(10-15)[1-210] symmetrical tilt boundary in hexagonal close-packed zirconium
functional: r²SCAN
closest Zr-Zr approach: 2.76 Å